Task: estimate the r²SCAN result for bcc W symmetric tilt Σ9 (114)/[11̄0] GB with Mo solute (substitutional at a W site 2.1 Å from the GB plane, one solute per 0.85 nm²) (remark: this method missed its lab check).
Answer: impurity segregation energy with respect to the substitutional position in bulk W (negative = attractive) -0.04 eV